According to DFT (r2SCAN), SrCdCu₄O₆ (space group Pmm2, no. 25) ((001) plane strained biaxially by +3.6%) (remark: without LO-TO splitting) has a highest optical phonon frequency at Γ of 599 cm⁻¹.

At the MACE-MPA-0 (machine-learned potential) level, TiNiCuAl (space group F-43m, no. 216) ((001) plane strained biaxially by -0.5%) (remark: without LO-TO splitting) shows a highest optical phonon frequency at Γ of 287 cm⁻¹.

At the PET-OMAD-S (machine-learned potential) level, BeMgSn₂As₄ (space group I-42m, no. 121) (remark: without LO-TO splitting) shows a highest optical phonon frequency at Γ of 500 cm⁻¹.

At the DFT (PBEsol) level, Ge₃C (space group P3m1, no. 156) (remark: without LO-TO splitting) shows a highest optical phonon frequency at Γ of 753 cm⁻¹.

At the PET-MAD-S 1.6 (machine-learned potential) level, ZrTiSn (space group P4/nmm) (remark: without LO-TO splitting) shows a highest optical phonon frequency at Γ of 256 cm⁻¹.

At the DFT (PBEsol) level, Na2PbI4 (space group Cmmm) (remark: without LO-TO splitting) shows a highest optical phonon frequency at Γ of 156 cm⁻¹.

According to SevenNet-0 (machine-learned potential), MnNi₃Ga₂ (space group P-3m1, no. 164) ((0001) plane strained biaxially by +1.5%) (remark: without LO-TO splitting) has a highest optical phonon frequency at Γ of 233 cm⁻¹.

At the DFT (PBEsol) level, Ti₃Mn₂Pd (space group P4/mmm, no. 123) (remark: without LO-TO splitting) shows a highest optical phonon frequency at Γ of 361 cm⁻¹.

At the DFT (r2SCAN) level, SrNiSn₂Si (space group I4mm, no. 107) (remark: without LO-TO splitting) shows a highest optical phonon frequency at Γ of 336 cm⁻¹.

According to DFT (PBEsol), Cd₃Mg₂SeTe₄ (space group I-4m2, no. 119) (remark: without LO-TO splitting) has a highest optical phonon frequency at Γ of 268 cm⁻¹.

At the DFT (r2SCAN) level, CaBi₂ (space group P2₁/m, no. 11) (lattice parameters set to CaSb₂ values) (remark: doubtful: a control may not isolate what it is meant to, or may not be quite as described; without LO-TO splitting) shows a highest optical phonon frequency at Γ of 189 cm⁻¹.

At the DFT (r2SCAN) level, L12 Ni₃Ge (space group Pm-3m, no. 221) (uniaxially strained by -0.8% along [111]) (remark: without LO-TO splitting) shows a highest optical phonon frequency at Γ of 301 cm⁻¹.

According to PET-OMat-S (machine-learned potential), YNbO₄ (space group P2/c, no. 13) (remark: without LO-TO splitting) has a highest optical phonon frequency at Γ of 774 cm⁻¹. Experimentally, YNbO4 (M fergusonite (monoclinic), C2/c) has a highest zone-centre phonon of 832 cm⁻¹ (Raman-active modes only, Raman spectroscopy).

According to PBEsol+U, Zn2Sc6O (space group Fm-3m) (remark: without LO-TO splitting) has a highest optical phonon frequency at Γ of 455 cm⁻¹.

At the DFT (r2SCAN) level, YScC (space group P2/m, no. 10) (+2.4% uniaxial deformation along [010], cell otherwise fixed) (remark: without LO-TO splitting) shows a highest optical phonon frequency at Γ of 535 cm⁻¹.

According to DFT (r2SCAN), Tl2PtIBr5 (space group I4mm) (remark: without LO-TO splitting) has a highest optical phonon frequency at Γ of 231 cm⁻¹.